First-principles data

| Formula | System | Method | Remark | Result |
|---|---|---|---|---|
| methyl-terminated amorphous SiO2 with residual OH (2.8 Si-CH3 and 1.4 OH per nm²), a model of SiOCH | reaction O-H* + SiH2I2 → O-SiH2I* + HI, 1.45 nm² cell, gas at 10 Pa | transition-state theory on r2SCAN+rVV10 | this method missed its lab check on sticking probabilities; one patch of a glass that a learned potential made; the slab may have a lower form | log10 of net reaction events per site per second at 150 °C, disregarding competing reactions -6.0; log10 of net reaction events per site per second at 250 °C, disregarding competing reactions -5.2; log10 of net reaction events per site per second at 350 °C, disregarding competing reactions -4.7; log10 of net reaction events per site per second at 450 °C, disregarding competing reactions -4.3 |
| bare (0001) face of ruthenium | reaction [C11H19O2]* + Hf(NMe2)4 → NMe2* + [C11H19O2]Hf(NMe2)3* (Hf(NMe2)4 = tetrakis(dimethylamido)hafnium) at a full inhibitor layer of 2,2,6,6-tetramethyl-3,5-heptanedione (enol) (bound by Hthd → C11H19O2* + ½ H2; 1.9 per nm²), 1.57 nm² cell, gas at 10 Pa | transition-state theory on optB88-vdW//r2SCAN+rVV10 | not checked against measurements; from a constrained structure, not a true saddle; the final products' energy is unknown; with estimated vibrations | log10 of net reaction events per site per second at 150 °C, disregarding competing reactions -38.4; log10 of net reaction events per site per second at 250 °C, disregarding competing reactions -32.3; log10 of net reaction events per site per second at 350 °C, disregarding competing reactions -28.2 |
| amorphous Si3N4 surface with 4.3 NH2 nm⁻² and 4.3 NH nm⁻² | reaction [C6H3N3]H* + RuO4 → [C6H3N3]ORuO2(OH)* at a full inhibitor layer of benzotriazole (bound by benzotriazole + NH2* → C6H4N3* + NH3; 3.4 per nm²), less one molecule per cell,, 1.16 nm² cell, gas at 10 Pa | transition-state theory on rev-vdW-DF2//r2SCAN+rVV10 | not checked against measurements; its edge-sharing tetrahedra may be unusually reactive; one patch of a glass that a learned potential made; the slab has a lower form; with estimated vibrations | log10 of net reaction events per site per second at 150 °C, disregarding competing reactions -4.7; log10 of net reaction events per site per second at 250 °C, disregarding competing reactions -3.7; log10 of net reaction events per site per second at 350 °C, disregarding competing reactions -3.2 |
| bare W(110) | reaction Ru(EtCp)2 → C14H17Ru* + H* (by C-H scission; Ru(EtCp)2 = bis(ethylcyclopentadienyl)ruthenium) at a full inhibitor layer of butylphosphonic acid (bound by BuPO3H2 → PC4H10O3* + ½ H2; 5.4 per nm²), 1.48 nm² cell, gas at 10 Pa | transition-state theory on optB88-vdW//r2SCAN+rVV10 | not checked against measurements; a structure isn't fully relaxed; from a constrained structure, not a true saddle; the final products' energy is unknown; the inhibitors move aside, over an unknown barrier; with estimated vibrations | log10 of net reaction events per site per second at 150 °C, disregarding competing reactions -67.8; log10 of net reaction events per site per second at 250 °C, disregarding competing reactions -55.2; log10 of net reaction events per site per second at 350 °C, disregarding competing reactions -46.6 |
| a-Al2O3 (7.2 OH/nm²) | reaction [C4H10O3P]* + Mo(PhEt)2 → [C4H10O3P]Mo(PhEt)* + PhEt (Mo(PhEt)2 = bis(ethylbenzene)molybdenum) at a full inhibitor layer of butylphosphonic acid (bound by BuPO3H2 + OH* → PC4H10O3* + H2O; 5.4 per nm²), 1.11 nm² cell, gas at 10 Pa | transition-state theory on rev-vdW-DF2//r2SCAN+rVV10 | not checked against measurements; crowded by its periodic images; from a constrained structure, not a true saddle; one patch of a glass that a learned potential made; the constraint may raise the top; the reference layer relaxed to a lower form; the separated products may be too high; the slab has a lower form; with estimated vibrations | log10 of net reaction events per site per second at 150 °C, disregarding competing reactions -43.5; log10 of net reaction events per site per second at 250 °C, disregarding competing reactions -35.7; log10 of net reaction events per site per second at 350 °C, disregarding competing reactions -30.3 |
| amorphous HfO2 with 6.7 OH per nm² | reaction O-H* + HfCp2Me2 → O-Hf(C5H5)2Me* + CH4 (HfCp2Me2 = bis(cyclopentadienyl)dimethylhafnium) at a full inhibitor layer of butanethiol (bound by BuSH + OH* → C4H9S* + H2O; 3.3 per nm²), less one molecule per cell,, 1.19 nm² cell, gas at 10 Pa | transition-state theory on optB88-vdW//r2SCAN+rVV10 | not checked against measurements; from a constrained structure, not a true saddle; one patch of a glass that a learned potential made; the top may be a constrained point on the way into the layer; with estimated vibrations | log10 of net reaction events per site per second at 150 °C, disregarding competing reactions 3.4; log10 of net reaction events per site per second at 250 °C, disregarding competing reactions 2.3; log10 of net reaction events per site per second at 350 °C, disregarding competing reactions 1.5 |